First-principles data

CaPdAs (space group P-6m2) by r2SCAN, from the optical spectrum => Drude plasma frequency 5.18 eV
Li2PdSn (space group Fm-3m) by r2SCAN, from the optical spectrum => Drude plasma frequency 7.62 eV
ZrSb2 (space group #62) by r2SCAN+rVV10, from the optical spectrum => Drude plasma frequency 1.92 eV
Li2CaGe2 (space group #139), wavelength: 633, thickness: 10 by PBE, from the optical spectrum => Drude plasma frequency 4.11 eV
CaPd2Ga2 (space group I4/mmm), wavelength: 633, thickness: 10 by PBE, from the optical spectrum => Drude plasma frequency 5.00 eV
Mg2PtGa (space group #225) by r2SCAN, from the optical spectrum => Drude plasma frequency 8.40 eV
BiZnF6 (space group #83) by r2SCAN+rVV10, from the optical spectrum => Drude plasma frequency 2.05 eV
LiCuAl (space group #194), wavelength: 250, thickness: 10 by PBEsol, from the optical spectrum => Drude plasma frequency 6.95 eV
Mg2Rh (space group #62) by r2SCAN, from the optical spectrum => Drude plasma frequency 4.61 eV
Th2Pd2Se (space group #139), wavelength: 633, thickness: 10 by r2SCAN+rVV10, from the optical spectrum => Drude plasma frequency 3.74 eV
CaGaGe (space group #194) by r2SCAN, from the optical spectrum => Drude plasma frequency 2.25 eV
TiRh (space group Cmcm), wavelength: 633, thickness: 10 by r2SCAN, from the optical spectrum => Drude plasma frequency 2.51 eV
MgPtAl2 (space group Cmcm) by r2SCAN, from the optical spectrum => Drude plasma frequency 6.15 eV
SrNi2Si (space group #59) by r2SCAN, from the optical spectrum => Drude plasma frequency 4.05 eV
SrPbBi (space group P63/mmc) by r2SCAN, from the optical spectrum => Drude plasma frequency 5.27 eV
LuGe3 (space group #63) by r2SCAN+rVV10, from the optical spectrum => Drude plasma frequency 5.55 eV